Q: What does r2SCAN give for NiCu<sub>8</sub>Au<sub>2</sub> intermetallic (space group C2/m)?
A: The shortest Cu–Cu distance is 2.47 Å, the shortest Ni–Cu distance is 2.48 Å and the shortest Cu–Au distance is 2.58 Å.